DFT results

[r²SCAN] rutile palladium dioxide, under 4 GPa pressure: DOS within ~0.2 eV of E_F = 0.676 states/eV per atom
[HSE06+D3(BJ)] trigonal cadmium metaarsenate (P-31m), ε_biax = +2% in the (0001) plane: theoretical direct band gap = 3.803 eV
[PBEsol] trigonal Ti2CrN3 (P-3m1): DOS within ~0.2 eV of E_F = 0.483 states/eV per atom, spin polarisation near the Fermi level = 15.53 %, highest spin magnetic moment among all atomic sites = 1.781 Bohr magnetons
[RPBE] tetragonal NbZrSi2O8 (I-4m2) (remark: doubtful: it includes the strain energy of another functional's geometry): E_f = -2.55 eV atom⁻¹
[r²SCAN] monoclinic MgZn3O4 (Pm), ε_biax = +0.75% in the (010) plane: electron band mass = 0.24 m0
[PBEsol] Sr2TiTaO6 (P4/mmm): V/N = 12.5 Å^3/atom
[WC] δ-niobium nitride, under 7.5 GPa pressure (remark: doubtful): DOS within ~0.2 eV of E_F = 0.439 states/eV per atom
[PBEsol+U] tetragonal SnOS (P4/nmm): V/N = 15.6 Å^3/atom